DFT results

Compound	Symmetry	Case	Method	Result
C3 P2 Ti5	R-3m, no. 166	neutral C vacancy defect (site 1 of 2), 40 atoms/cell	GGA-PBEsol	density of states within about 0.4 eV of the Fermi level 0.450 states/eV per atom
Ta2 Te3	-	neutral Te vacancy defect (site 3 of 3) in a sheet, 30 atoms/cell	MS-PBEl	density of states within about 0.4 eV of the Fermi level 0.417 states/eV per atom
W2MoCo3	Pmm2	-	LAK	density of states within about 0.4 eV of the Fermi level 1.046 states/eV per atom
Pt8 Ti1	I4/mmm, no. 139	-	TM	density of states within about 0.4 eV of the Fermi level 0.832 states/eV per atom
Al5 Rh2	P63/mmc, no. 194	substitutional Zn on the Rh site (12-fold site), 1 out of 8	r2SCAN meta-GGA	density of states within about 0.4 eV of the Fermi level 0.242 states/eV per atom
Co2 Ni1 Pt1	P4/mmm, no. 123	-	GAM	density of states within about 0.4 eV of the Fermi level 1.145 states/eV per atom; spin polarisation near the Fermi level -75.17 %; largest spin moment on one atom 1.983 μB
In3Al5P6Sb2	Cm	neutral Sb vacancy (next to 4 Al), 48-atom cell	HSE06 hybrid DFT	density of states within about 0.4 eV of the Fermi level 0.050 states/eV per atom
Cu1 Hf1 In1 Pd1	F-43m, no. 216	substitutional Ni on the Pd site, 1 out of 8	r2SCAN meta-GGA	density of states within about 0.4 eV of the Fermi level 0.376 states/eV per atom